Simulation summary

gaseous InBr3(OMe2), name: tribromo(dimethyl ether)indium; G0W0@ωB97X-D3(BJ)//ωB97X-D3(BJ) (remark: not checked against measurements); binding energy of occupied level 8 (counted from the highest, with levels of like energy grouped) 14.6 eV; binding energy of occupied level 9 (counted from the highest, with levels of like energy grouped) 15.0 eV; binding energy of occupied level 10 (counted from the highest, with levels of like energy grouped) 15.6 eV; binding energy of occupied level 11 (counted from the highest, with levels of like energy grouped) 17.7 eV; binding energy of occupied level 12 (counted from the highest, with levels of like energy grouped) 17.7 eV; binding energy of occupied level 13 (counted from the highest, with levels of like energy grouped) 18.1 eV
ordered Hf₀.₅Zr₀.₅O₂ in #7, Y-H pair (Y_Zr–Hᵢ), polar orthorhombic phase, Hf and Zr in alternate (001) planes, charge -1, spin 1/2, about C1 symmetry, nucleus: Zr with 7 O at 2.11 to 2.28 Å and 1 H at 2.50 Å, with the most spin; r2SCAN on HSE06 geometries (remark: this charge is never the stable one); net spin on the atom (in its Voronoi cell) 0.337 electrons
amorphous In-Zn-O with In:Zn = 1:5, In atom (bonded to 5 O; 3.15 Å from the defect) at interstitial H (charge -1; as H on metal; nearest metals Zn at 1.6 Å, In at 1.9 Å, Zn at 2.2 Å, Zn at 3.1 Å and In at 3.2 Å); r²SCAN (remark: not checked against measurements; a learned potential made the glass; usually not the lowest form at this charge; includes a lasting rearrangement of the glass; without the cell's charged background, about 0.2 eV higher per unit of positive charge; with the core hole its sign may differ); initial-state In 1s binding-energy shift (relative to its element's mean in the defect-free film) 0.00 eV; initial-state In 1s binding-energy shift (relative to the same atom without the defect) 0.08 eV
amorphous indium aluminum oxide (In:Al = 2:1 in atomic ratio) with interstitial hydrogen, +1 charge state, OH with O bonded to In×3 (2.14/2.28/2.35 Å), d(H···O) = 1.79 Å to the next O; r²SCAN (remark: a learned potential made the glass; this method's wavenumbers just missed their lab check); harmonic O-H stretch wavenumber 3338 cm-1; O-H bond length 0.984 Å; Bader charge of H 0.61 e